the In2CuPSe2(001) surface in I-4m2 was studied in r2SCAN+rVV10, where its ionization energy equals 5.06 eV.

Within r2SCAN+rVV10, the Al2Se5(20-1) surface in C2/m is found to have an ionization energy of 5.60 eV.

the Ta3YN6(10-3) surface in P21/m was studied in r²SCAN, where its ionization energy equals 5.27 eV.

Within r²SCAN, the SnIn2ZnN4(102) surface in I-42m is found to have an ionization energy of 5.15 eV.

the M-fergusonite dysprosium tantalate(010) surface was studied in r²SCAN (remark: 4f levels left out), where its ionization energy equals 7.89 eV.

Within r2SCAN+rVV10, the (100) surface of Ag2SnSeS2 in Cmc21 is found to have an ionization energy of 5.63 eV.

the Al2Mg2Se3S2(0001) surface in P-3m1 was studied in r2SCAN+rVV10, where its ionization energy equals 5.07 eV.

the MoIn6O12(0001) surface in R-3 was studied in r2SCAN+rVV10, where its ionization energy equals 7.15 eV.

The (100) surface of Li2GeS3 in Cmc21 was studied in r²SCAN, where its ionization energy equals 6.20 eV.

the tetradymite-type Sb2Te2Se(0001) surface was studied in r2SCAN+rVV10, where its ionization energy equals 4.98 eV.

Within r²SCAN, the Sr3GeBr2(001) surface in C2/m is found to have an ionization energy of 3.20 eV.

Within r2SCAN+rVV10, the SbAsSe3(001) surface in Pnma is found to have an ionization energy of 5.39 eV.